Simulation summary

* trigonal WCrSi₂C₄ (No. 156): HSE06 ΔE_f 0.26 eV/atom